Computed values

Na_i in scheelite-type HfSiO4 was studied in r²SCAN, against HSE06's band edges, where its EC − ED equals 0.90 eV, its acceptor CTL w.r.t. VBM equals 6.02 eV and its ionization energy of the deepest defect level, measured from the nearer band edge equals 0.90 eV.